Calculated properties

## MgCd2HgTe4 (#160), (11-20) face, d_slab = 9.2 Å
HISS results
remark: doubtful: it includes the strain energy of another functional's geometry
surface energy: 0.3 J/m²

## RuNiSi (#62)
r²SCAN results
bulk modulus: 258 GPa

## CsGaBr4 (Pnma)
HSE results
theoretical smallest direct gap: 4.774 eV

## ZrFeZn4 (#216), Ru incorporated on the Fe sublattice, 1 of 4 replaced
HSE12 results
theoretical widest gap near the Fermi level: 0.367 eV
theoretical gap between filled and empty levels: 0.367 eV

## Y2SSeH2 (#164), (11-20) face, d_slab = 3.8 Å
GGA-PBEsol results
ionization potential: 5.6 eV

## Hf2TaSSe5, sheet
BEEF-vdW results
remark: doubtful
density of states within about 0.4 eV of the Fermi level: 0.398 states/eV per atom

## Cs2PoCl2Br4 (#139), (101) face, d_slab = 12.5 Å
SCAN+rVV10 results
remark: doubtful: it includes the strain energy of another functional's geometry
surface energy: 0.1 J/m²

## Hf4CuZn3 (#123)
GGA-PBEsol results
density of states within about 0.2 eV of the Fermi level: 0.780 states/eV per atom
shear modulus (Hill average): 39.64 GPa
Young's modulus (Hill average): 108.0 GPa
elastic constant C11: 154.1 GPa
elastic constant C12: 115.1 GPa
elastic constant C13: 120.4 GPa

## MgTiN2 (#166), (11-20) face, d_slab = 10.5 Å
r²SCAN results
electron affinity: 3.3 eV

## PdPtCo2Ge2 (#99), neutral Ge-on-Co antisite, 24-atom simulation cell
r²SCAN results
density of states within about 0.4 eV of the Fermi level: 0.466 states/eV per atom
spin polarisation near the Fermi level: -13.60 %
net spin moment of the cell: 1.67 μB
largest spin moment on one atom: 1.461 μB

## Ba4Sb3 (#220), neutral vacancy on the Ba sublattice, 28-atom host supercell, Ba-rich regime
GGA-PBEsol results
defect formation energy: 3.6 eV

## MgHf4InN2 (#187), neutral vacancy on the N sublattice, 32-site supercell, all Δμ = 0 relative to the elemental phases
r²SCAN results
remark: doubtful
defect formation energy: 4.4 eV

## Sr4Au2N (#139), (100) face, d_slab = 12.6 Å
HISS results
remark: doubtful: it includes the strain energy of another functional's geometry
surface energy: 0.5 J/m²

## TiRhPtZn (#119), (100) face, d_slab = 8.0 Å
AM05 results
remark: doubtful: it includes the strain energy of another functional's geometry
surface energy: 2.6 J/m²

## Ta2WC3 (#139), (110) face, d_slab = 8.8 Å
HSE results
work function: 3.8 eV

## Zn2SnGeP4 (#82)
r²SCAN results
energy of formation: -0.3 eV per atom